Simulation summary

antipolar o-ZrO2 (010) film (Pbca, freestanding, 4 cation layers thick), orientation given in the axes of a 10.1 × 5.3 × 5.1 Å cell, both faces clean
functional: one-shot HSE06 on r2SCAN+rVV10 orbitals and geometries
remark: not checked against measurements
surface energy per unit area (mean of both faces): 1.5 J/m²
energy above the bulk monoclinic (P21/c) polymorph: 658.1 meV per cation
bulk energy of the parent phase with respect to monoclinic P21/c bulk: 54.5 meV per cation

Pca2_1 HfO2 (110) slab in vacuum (8 cation layers), polar axis along c, 3 NH3 adsorbed on each surface per 36 Å² cell
functional: r2SCAN+rVV10
remark: not checked against measurements
surface energy per unit area (mean of both faces, relative to the crystal and free NH3 at 0 K): 0.3 J/m²
E − E_ref (ref.: bulk monoclinic P21/c with isolated NH3 at 0 K): 140.6 meV per cation
bulk energy of the parent phase with respect to monoclinic P21/c bulk: 44.8 meV per cation
ΔE_ads per NH3 vs. the bare slab (exothermic if negative): -1.318 eV